{"formula": "InGaZnO4 in the amorphous phase", "case": "Ga atom (bonded to 5 O; 2.61 Å from the defect) at an O vacancy holding two H (charge +2; as one H on metal and a hydroxyl; the missing O was bonded to 2 In, 1 Ga and 1 Zn; nearest metals Ga at 2.0 Å, In at 2.2 Å, Zn at 2.5 Å, In at 2.5 Å and Zn at 3.2 Å)", "xc": "r²SCAN", "remark": "not checked against measurements; a learned potential made the glass; without the cell's charged background, about 0.2 eV higher per unit of positive charge; with the core hole its sign may differ", "initial-state gallium 1s core-electron binding energy minus its mean value in the film without defects [eV]": -0.01, "defect-induced initial-state shift in the Ga 1s binding energy of the same atom [eV]": 0.44}
{"formula": "C2H4/amorphous SiO2 adsorption system, dried surface with strained, exposed silicon and 1.4 free OH per nm²", "case": "molecular adsorption, coverage 0.69 nm⁻²", "xc": "r2SCAN+rVV10", "remark": "one small patch, and a learned potential made the glass; the surface is metastable, as it has a lower form; at best metastable, as a reacted form is lower in r2SCAN+rVV10", "closest nonbonded contact between adsorbate C and surface H [Å]": 2.28, "largest change in carbon-carbon bond length on adsorption [Å]": 0.003, "maximum adsorption-induced C–H bond length change [Å]": 0.002}